Calculated properties

At the r2SCAN level, trigonal K$_{3}$LiHg$_{2}$F$_{9}$ in P$\bar{3}$m1, No. 164 shows a D(E$_{F}$) with spin-orbit interaction of 0.16 per eV per atom.